Computed values

Q: What does HSE06 give for BaSrHf3O8 (Cm)?
A: The calculated density is 7.188 g/cm^3, the average distance from each atom to its closest neighbor is 2.135 Å, the a-axis lattice constant is 12.17 Å, the cell length b is 6.551 Å, the c-axis lattice parameter is 5.495 Å and the conventional unit cell angle β is 110.4 °.

Task: estimate the r²SCAN result for Sr3La4O9 (R3).
Answer: calculated density 5.367 g/cm^3, average distance from each atom to its closest neighbor 2.361 Å, a-axis lattice constant 6.197 Å, c-axis lattice parameter 26.86 Å and mean interatomic distance between strontium and its 3 nearest neighbouring atoms 2.469 Å

Q: What does PBEsol give for LaHgSi (P6_3/mmc)?
A: The calculated density is 8.489 g/cm^3, the average distance from each atom to its closest neighbor is 2.795 Å, the a-axis lattice constant is 4.378 Å, the c-axis lattice parameter is 8.665 Å and the average Hg-site bond length (3 nearest neighbors) is 2.527 Å.

Task: estimate the r²SCAN result for AuLaO2 (P6_3/mmc).
Answer: calculated density 9.550 g/cm^3, average distance from each atom to its closest neighbor 2.483 Å, a-axis lattice constant 3.739 Å, c-axis lattice parameter 10.57 Å and average Au-site bond length (6 nearest neighbors) 2.644 Å

Q: What does r²SCAN give for molybdenum hemicarbide (P-3m1)?
A: The calculated density is 9.042 g/cm^3, the average distance from each atom to its closest neighbor is 2.112 Å, the a-axis lattice constant is 3.051 Å, the c-axis lattice parameter is 4.645 Å and the average Mo-site bond length (3 nearest neighbors) is 2.112 Å.
Experiment gives it a density of 9.06 g/cm³ (Mo2C type, hexagonal, x-ray) and a = 3.002, c = 4.729 Å (Mo2C type, pseudohexagonal).

Task: estimate the r²SCAN result for Cs2SeF2Br2Cl2 (Fmmm).
Answer: calculated density 3.675 g/cm^3, average distance from each atom to its closest neighbor 2.560 Å, a-axis lattice constant 9.915 Å, cell length b 10.44 Å, c-axis lattice parameter 10.71 Å and average distance from Cl to the nearest atom 2.441 Å

Q: What does PBEsol give for HgSn4Se5 (I4/m)?
A: The calculated density is 6.953 g/cm^3, the average distance from each atom to its closest neighbor is 2.909 Å, the a-axis lattice constant is 9.356 Å, the c-axis lattice parameter is 5.841 Å and the average Hg-site bond length (6 nearest neighbors) is 2.971 Å.

Q: What does r²SCAN give for CaCdSi (F-43m)?
A: The calculated density is 4.037 g/cm^3, the average distance from each atom to its closest neighbor is 2.890 Å, the a-axis lattice constant is 6.673 Å and the average Cd-site bond length (4 nearest neighbors) is 2.890 Å.

Task: estimate the PBEsol result for MgYPtGe2 (I-4m2).
Answer: calculated density 8.219 g/cm^3, average distance from each atom to its closest neighbor 2.612 Å, a-axis lattice constant 4.062 Å, c-axis lattice parameter 11.11 Å and average Y-site bond length (16 nearest neighbors) 3.277 Å

Q: What does r²SCAN give for Cu6InGa (P-6m2)?
A: The calculated density is 9.028 g/cm^3, the average distance from each atom to its closest neighbor is 2.578 Å, the a-axis lattice constant is 5.315 Å, the c-axis lattice parameter is 4.253 Å and the average In-site bond length (12 nearest neighbors) is 2.664 Å.

Task: estimate the r²SCAN result for TiMoNbIr (F-43m).
Answer: calculated density 11.39 g/cm^3, average distance from each atom to its closest neighbor 2.728 Å, a-axis lattice constant 6.300 Å and average Mo-site bond length (8 nearest neighbors) 2.728 Å

Task: estimate the r²SCAN result for Hg6SSe2Te3 (P3m1).
Answer: calculated density 7.704 g/cm^3, average distance from each atom to its closest neighbor 2.704 Å, a-axis lattice constant 4.480 Å, c-axis lattice parameter 22.02 Å and average Hg-site bond length (4 nearest neighbors) 2.750 Å

Q: What does HSE06 give for CsO4I (F-43m)?
A: The calculated density is 3.376 g/cm^3, the average distance from each atom to its closest neighbor is 2.066 Å, the a-axis lattice constant is 8.605 Å and the average I-site bond length (4 nearest neighbors) is 1.762 Å.
Experiment gives CsO4I (Pnma) a density of 4.259 g/cm³ (288 K).

Q: What does r²SCAN give for Ta4TiW5 (P4/mmm)?
A: The calculated density is 16.90 g/cm^3, the average distance from each atom to its closest neighbor is 2.781 Å, the a-axis lattice constant is 3.218 Å, the c-axis lattice parameter is 16.04 Å and the average Ti-site bond length (8 nearest neighbors) is 2.765 Å.

Q: What does r²SCAN give for Sn5C (P3m1)?
A: The calculated density is 5.831 g/cm^3, the average distance from each atom to its closest neighbor is 2.530 Å, the a-axis lattice constant is 4.289 Å, the c-axis lattice parameter is 10.82 Å and the average distance from the Sn site to its first coordination shell is 2.701 Å.

Task: estimate the r²SCAN result for LiZrPtGa (F-43m) (ε_biax = +4.5% in the (001) plane).
Answer: calculated density 9.217 g/cm^3, average distance from each atom to its closest neighbor 2.774 Å, shortest Zr–neighbor distance in the first coordination shell 2.774 Å, d_max from Zr to its first coordination shell 2.774 Å and lattice strain Δd/d_0 of the (001) planes -4.554 %

Task: estimate the PBEsol result for CaBe2PAs (I4mm).
Answer: calculated density 3.378 g/cm^3, average distance from each atom to its closest neighbor 2.403 Å, a-axis lattice constant 3.633 Å, c-axis lattice parameter 12.21 Å and average Ca-site bond length (20 nearest neighbors) 3.384 Å

Task: estimate the r²SCAN result for Mg5InZn (P4/mmm).
Answer: calculated density 3.237 g/cm^3, average distance from each atom to its closest neighbor 2.870 Å, a-axis lattice constant 4.548 Å, c-axis lattice parameter 7.484 Å and average Zn-site bond length (8 nearest neighbors) 2.758 Å

Q: What does r²SCAN give for MnPbO3 (R-3)?
A: The calculated density is 6.526 g/cm^3, the average distance from each atom to its closest neighbor is 1.953 Å, the a-axis lattice constant is 4.996 Å and the average Pb-site bond length (6 nearest neighbors) is 2.777 Å.

Task: estimate the r²SCAN result for ordered Mg0.75Cd0.25PtIn (P-43m).
Answer: calculated density 9.291 g/cm^3, average distance from each atom to its closest neighbor 2.735 Å, a-axis lattice constant 6.339 Å, mean interatomic distance between magnesium and its 4 nearest neighbouring atoms 2.735 Å and mean interatomic distance between cadmium and its 4 nearest neighbouring atoms 2.773 Å

Task: estimate the r²SCAN result for Cd3STe2 (Imm2).
Answer: calculated density 5.465 g/cm^3, average distance from each atom to its closest neighbor 2.648 Å, a-axis lattice constant 4.480 Å, cell length b 13.46 Å, c-axis lattice parameter 6.294 Å and average Cd-site bond length (4 nearest neighbors) 2.744 Å

Q: What does PBEsol give for CdIrF6 (R-3) (remark: doubtful)?
A: The calculated density is 6.150 g/cm^3 and the a-axis lattice constant is 5.187 Å.

Task: estimate the r²SCAN result for NbW3 (Immm).
Answer: calculated density 16.38 g/cm^3, average distance from each atom to its closest neighbor 2.754 Å, a-axis lattice constant 3.192 Å, cell length b 4.520 Å, c-axis lattice parameter 9.058 Å and average Nb-site bond length (8 nearest neighbors) 2.779 Å

Q: What does PBEsol give for LuGeTe (P4/nmm)?
A: The calculated density is 9.049 g/cm^3, the average distance from each atom to its closest neighbor is 2.904 Å, the a-axis lattice constant is 3.923 Å, the c-axis lattice parameter is 8.947 Å and the average Lu-site bond length (9 nearest neighbors) is 3.029 Å.